Computed values

| Crystal | System | Method | Nitrogen Bader net charge at a total defect charge of +5 [e] | Nitrogen Bader net charge at a total defect charge of +4 [e] | Nitrogen Bader net charge at a total defect charge of +3 [e] | Nitrogen Bader net charge at a total defect charge of +2 [e] | Nitrogen Bader net charge at a total defect charge of +1 [e] | Nitrogen Bader net charge at a total defect charge of -1 [e] |
|---|---|---|---|---|---|---|---|---|
| t-hafnia | N substitutional on O | r²SCAN | 0.46 | 0.07 | -0.24 | -0.49 | -0.99 | -1.76 |